{"formula": "wurtzite-derived Zn2SbN3", "sg": "Cmc21", "xc": "HSE06+D3", "heat of formation [eV atom⁻¹]": 0.1}